compound, space group, system, functional, remark, "heat of solution of silver (references: bulk Ag, diamond-phase carbon) [eV]"
HfC, #225, Ag_{C} center, PBEsol on r2SCAN geometries, not checked against measurements, 5.04